DFT results

## Nb2Sn2S7Se (P3m1)
r²SCAN+D3(BJ) results
formation energy: -0.7 eV/atom

## RbCuInF6 (P312)
SevenNet-l3i5 (machine-learned potential) results
formation energy: -2.3 eV/atom